DFT results

PBEsol gives Pd_6 cluster supported on a MoTe2 monolayer (unreacted with the surface) (remark: the same calculation in r2SCAN+rVV10 missed its lab check) an energy of the heaped or upright form less the flat-lying form of 0.21 eV. transition-state theory on rev-vdW-DF2//r2SCAN+rVV10 predicts that the etch step Cl2(g) → Cl (on 2 Au) + Cl (on 3 Au) (Cl2 breaking its Cl-Cl bond) on clean Au(111) (1.16 nm² slab cell) (remark: not checked against measurements; a structure isn't fully relaxed) has a log10 of the rate constant of crossing the barrier in s⁻¹ (from the start of the path, 25 °C) of 11.4, a log10 of the rate constant of crossing the barrier in s⁻¹ (from the start of the path, 250 °C) of 11.6 and a log10 of the rate constant of crossing the barrier in s⁻¹ (from the start of the path, 600 °C) of 11.7.